Calculated properties

Compound, Symmetry, Functional, Elastic modulus C33 [GPa], Elastic modulus C44 [GPa], Voigt-Reuss-Hill Poisson ratio ν_VRH
Hf1 Mg3 Y2, "P4/mmm, tetragonal", DFT-r2SCAN, 63.90, 59.72, 0.260